compound  case  theory  remark  E_B(Al 2p3/2) (adsorbate-free surface E_vac = 0, calibrated to one experimental line) [eV]
non-crystalline Al2O3 carrying 7.2 OH per nm² of surface  surface Al atom (bonded to 4 O, and to F of the adsorbate; 1.4 Å below the adsorbate-free surface's top heavy atom) beside reacted MoF6 (split into F5MoO (with O from the slab, with no bond to the surface) and F (on Al)), coverage 0.90 per nm²  PBEsol ΔSCF on r2SCAN+rVV10 geometries  its lab check passed, but had no case like this; one small patch, and a learned potential made the glass; the surface is metastable, as it has a lower form; includes a rearrangement of the slab; its calibration, in a metal, may not carry over; other products may be lower  79.29